Calculated properties

* Ga-substituted Pbca Hf0.5Zr0.5O2 (antipolar orthorhombic), Ga/(all cations) = 6.25%, compensating O vacancy site fraction = 1.56%, epitaxially strained to the (111) plane of the polar phase at 0% biaxial strain, in its own lowest-energy orientation, single Hf15Zr15Ga2O63 SQS: DFT-LDA (remark: not checked against measurements) pseudocubic short-axis length 4.955 angstrom, intermediate pseudocubic lattice parameter 5.020 angstrom, longest pseudocubic lattice parameter 5.175 angstrom
* the gas-phase dissociative electron attachment e⁻ + SCl3 → SCl2⁻ + Cl: ωB97M-V//ωB97X-D3(BJ) (remark: not checked against measurements) thermochemical reaction threshold ΔE(0 K) -1.29 eV
* Al_Mo point defect in suspended monolayer 2H-MoTe2: rev-vdW-DF2 (remark: not checked against measurements) E_form (neutral, vs. fcc Al and bcc Mo) 2.26 eV
* clean Cu(111), reaction Hf(NEtMe)4 → Hf(NEtMe)3* + NEtMe* (Hf(NEtMe)4 = tetrakis(ethylmethylamido)hafnium) at a full inhibitor layer of acetylacetone (enol) (bound by Hacac → C5H7O2* + ½ H2; 2.7 per nm²), 10 Pa gas pressure, 1.48 nm² cell: transition-state theory on optB88-vdW//r²SCAN+rVV10 (remark: not checked against measurements; a product has no bond to the surface, and might desorb; from a constrained structure, not a true saddle; includes a rearrangement of the surface; the inhibitors move aside, over an unknown barrier; the top may be a constrained point on the way into the layer; with estimated vibrations) decadic logarithm of the reverse reaction rate constant, k in s⁻¹, at 250 °C -2.0
* isolated Si⁰–Mn⁰ atom pair, lowest state found, E(AB) − E(A) − E(B): scalar-relativistic LDA (remark: not checked against measurements) interaction potential at an internuclear distance of 1 Å 56.68 eV, interaction potential at an internuclear distance of 1.1 Å 34.24 eV, interaction potential at an internuclear distance of 1.2 Å 21.03 eV, interaction potential at an internuclear distance of 1.3 Å 12.42 eV, interaction potential at an internuclear distance of 1.4 Å 6.821 eV, interaction potential at an internuclear distance of 1.5 Å 3.060 eV
* Si3N4(0001) (β phase, NH2: 6.0 nm⁻², NH: 6.0 nm⁻²), Si atom (in C4H12NSi; bonded to N and 2 C, and to N of the surface) of the adsorbed product of the step N-H* + SiMe2(NMe2)2 → N-SiMe2(NMe2)* + HNMe2, 0.67 nm⁻² coverage: r²SCAN ΔSCF on r²SCAN+rVV10 geometries (remark: not checked against measurements; the product may have lower forms) silicon 2p3/2 binding energy minus that of silicon bonded to 2 nitrogen and 2 carbon atoms in gaseous SiMe2(NMe2)2 -1.08 eV, initial-state part of the Si 2p3/2 shift (relative to Si bonded to 2 N and 2 C in gaseous SiMe2(NMe2)2) -0.17 eV, final-state (screening) part of the Si 2p3/2 shift (relative to Si bonded to 2 N and 2 C in gaseous SiMe2(NMe2)2) -0.91 eV
* Au_Ta in a-Ta50Si20N30, site average: PBEsol on r²SCAN geometries (remark: not checked against measurements; a learned potential made the glass) formation energy of the substitutional atom, bulk Au and Ta references 2.09 eV
* otherwise H-covered Si0.5Ge0.5(001)-2×1, strained to the lattice of Si (−2.0%), reaction Cl* + H* → HCl(g) (recombinative desorption) at neighbouring atoms of two dimers in one row (Si-Cl and Si-H), 2.36 nm² cell: HSE06-D3(BJ)//r²SCAN+rVV10 with a ωB97M-V cluster correction (remark: r2SCAN+rVV10 missed its lab check on barriers; a lower path may exist; one random arrangement of the alloy; the saddle may be that of another motion) reaction barrier 3.34 eV